DFT results

We ran r2SCAN on tetragonal V2Co4PtGeSi4 (space group I4mm, No. 107) (at 7.5 GPa) and found that its change in volume is -3.113 %. We ran r2SCAN on rosiaite-type PbSb2O6 (at 7.5 GPa) and found that its change in volume is -6.628 %. When trigonal Hf4ZrS6Se4 (space group P3m1, No. 156) (at 2 GPa) is calculated with HSE06+D3, the change in volume is -6.732 %. When monoclinic Sc6S2Se2Te5 (space group C2/m, No. 12) (at 1 GPa) is calculated with HSE06+D3, the change in volume is -3.812 %. When C19H15NO6S4 (space group P-1) (at 0.5 GPa) is calculated with rVV10, the change in volume is -3.554 %. We ran r2SCAN on trigonal Ni2AuIn2 (space group P3m1, No. 156) (at 16 GPa) and found that its change in volume is -9.524 %. We ran r2SCAN on rhombohedral AlSb (space group R-3m, No. 166) (at 6 GPa) and found that its change in volume is -8.046 %. We ran r2SCAN on AgNi8In3 (space group R3m) (at 10 GPa) and found that its change in volume is -5.309 %. We ran r2SCAN on Co6Al (space group R-3) (at 3 GPa) and found that its change in volume is -1.593 %. When Mo6Co7 (space group R-3m) (at 1.5 GPa) is calculated with PBEsol, the change in volume is -0.507 %. We ran r2SCAN on infinite-layer LaNiO2 (at 10 GPa) and found that its change in volume is -5.546 %. When tetragonal CTe2 (space group P42/mnm, No. 136) (at 8 GPa) is calculated with r²SCAN+D3(BJ), the change in volume is -37.10 %. We ran r²SCAN+rVV10 on tetragonal CSe2 (space group P42/mnm, No. 136) (at 6 GPa) and found that its change in volume is -28.16 %. We ran HSE06 on tetragonal Sn2ZrPbO6 (space group P4mm, No. 99) (at 2.5 GPa) and found that its change in volume is -1.648 %. We ran r2SCAN on hexagonal TiNiGe (space group P-62m, No. 189) (at 10 GPa) and found that its change in volume is -5.083 %. We ran r2SCAN on tetragonal CaCoGe (space group P4/nmm, No. 129) (at 6 GPa) and found that its change in volume is -7.273 %. When trigonal B6NP4As (space group P3m1, No. 156) (at 10 GPa) is calculated with HSE06, the change in volume is -4.872 %. When trigonal Hf3SSeTe4 (space group P3m1, No. 156) (at 6 GPa) is calculated with r²SCAN+D3(BJ), the change in volume is -12.93 %. We ran r2SCAN on trigonal YScAu2Si2 (space group P3m1, No. 156) (at 4 GPa) and found that its change in volume is -3.377 %. When GeSb4Se7 (space group P-3m1) (at 2 GPa) is calculated with r²SCAN+rVV10, the change in volume is -4.420 %. We ran r2SCAN on rhombohedral Pb3Zn2STe4 (space group R3m, No. 160) (at 3 GPa) and found that its change in volume is -12.48 %. When Gd2MoO6 (space group I-42m) (at 16 GPa) is calculated with PBEsol, the change in volume is -9.666 %. We ran HSE06+D3 on tetragonal CO2 (space group P42/mnm, No. 136) (at 3 GPa) and found that its change in volume is -18.72 %. When rhombohedral SrSnZr2O6 (space group R3, No. 146) (at 4 GPa) is calculated with HSE06, the change in volume is -11.53 %.